Calculated properties

a V_As–2F complex near the Al2O3/As-terminated In0.5Ga0.5As(001) interface (at a depth of 1.1 Å in In0.5Ga0.5As, measured from interface 1 between its upper As-terminated (001) face and Al2O3) was studied in TASK (remark: one site in one model; one charge is only metastable; the same calculation in HSE06 missed its lab check), where its thermodynamic charge transition level ε(+1/0) referenced to the In0.5Ga0.5As valence band maximum equals 0.96 eV, its thermodynamic charge transition level ε(+1/-1) referenced to the In0.5Ga0.5As valence band maximum equals 0.92 eV and its thermodynamic charge transition level ε(0/-1) referenced to the In0.5Ga0.5As valence band maximum equals 0.87 eV.